NiCu$_3$N [Pm-3m, #221] by PBEsol -> density 8.25 g/cm³, states at Fermi level 0.19 per eV per atom
AgBiS$_2$ [R-3m, #166] by r2SCAN+rVV10 -> bulk modulus 73 GPa
FeRhF$_6$ [R-3, #148] by r2SCAN+U -> formation energy -2.2 eV/atom
Mn$_2$Co$_2$Ga [R-3m, #166] by r2SCAN -> volume 12 Å³/atom
Mn$_{18}$VO$_{20}$ [P-42m, #111] by r2SCAN+U -> volume 13 Å³/atom
Sc$_6$ZnGa [Amm2, #38] by r2SCAN -> largest atomic moment 0.35 μB, magnetisation 0.25 T, size of the spin polarisation at Fermi level 51 %, lead of parallel spins over the best other order 13 meV per magnetic atom
Nb$_2$CoB$_2$H [P4/mbm, #127], without spin polarization by r2SCAN -> formation energy -0.5 eV/atom
BeCN2 [I-4m2] by HSE06 -> theoretical least direct gap 5.52 eV
CaMnTc₂O₆ [R3] by HSE06 -> theoretical band gap 2.6 eV
spinel MnTi$_2$O$_4$ by PBE -> magnetisation 0.49 T, size of the spin polarisation at Fermi level 42 %, lead of parallel spins over the best other order 39 meV per magnetic atom
EuTiF$_6$ [Fm-3m, #225] by r2SCAN -> theoretical least direct gap 0.18 eV
TlLaS$_2$ [R-3m, #166] by HSEsol -> theoretical band gap 2.5 eV
Rb$_2$CrF$_4$ [I4/mmm, #139] by r2SCAN+U -> volume 17 Å³/atom
ordered Ba$_{0.5}$Sr$_{0.5}$VO$_3$ [Fm-3m, #225] by r2SCAN -> largest atomic moment 0.85 μB, magnetisation 0.20 T, size of the spin polarisation at Fermi level 100 %, lead of parallel spins over the best other order 9.4 meV per magnetic atom
N2S3O [P21] by r2SCAN+D4 -> magnetic moment 0.0 μB/atom
HgIBr [Pmmn] by r2SCAN+D3 -> magnetic moment 0.0 μB/atom
K$_2$BaCrAs$_2$ [C2/m, #12] by r2SCAN -> volume 32 Å³/atom
BaCoSi$_2$O$_6$ [P-42$_1$m, #113] by r2SCAN+U (remark: the magnetic order is undecided) -> magnetic moment 0.0 μB/atom
Nb$_2$RuB$_2$ [P4/mbm, #127] by r2SCAN -> shear modulus 169 GPa, Young's modulus 422 GPa
LuMg$_2$TaN$_4$ [C2, #5] by r2SCAN -> magnetic moment 0.0 μB/atom
FeRuP [Pnma] by r2SCAN -> shear modulus 105 GPa, Young's modulus 271 GPa
KZnN [P4/nmm] by r2SCAN+rVV10 -> magnetic moment 0.0 μB/atom
BaY$_2$O$_4$ [Pnma, #62] by r2SCAN -> magnetic moment 0.0 μB/atom
MnCoRh$_2$ [Fm-3m, #225] by r2SCAN (remark: the magnetic order is undecided) -> largest atomic moment 3.78 μB, magnetisation 0.14 T, size of the spin polarisation at Fermi level 71 %, lead of parallel spins over the best other order -65 meV per magnetic atom
Zr$_3$Ir$_5$B$_2$ [P4/mbm, #127] by PBE -> formation energy -0.8 eV/atom
Li$_4$Ba$_3$As$_4$ [Immm, #71] by HSEsol -> volume 23 Å³/atom
Rb$_2$CuMnBr$_6$ [Pbam, #55] by r2SCAN+rVV10 -> formation energy -1.3 eV/atom
Be$_2$MnO$_3$ [Cmc2$_1$, #36] by HSE06 -> theoretical band gap 4.5 eV
LiCuMnS$_2$ [P2/m, #10] by PBE -> formation energy -0.7 eV/atom
PaPtSi [P-6m2, #187] by PBE -> density 12.83 g/cm³, energy above competing phases -118 meV/atom, cohesive energy 6.68 eV/atom, states at Fermi level 0.98 per eV per atom
Na$_2$Pd$_4$Pt$_3$S$_8$ [Immm, #71], gap: HSE06, wavelength: 2000, thickness: 500 by r2SCAN+rVV10 with independent particles and HSE06's gap, at 2000 nm -> refractive index at 2000 nm 3.29, birefringence at 2000 nm 0.907
CsGdZnTe$_3$ [Cmcm, #63] by r2SCAN+rVV10 -> formation energy -1.3 eV/atom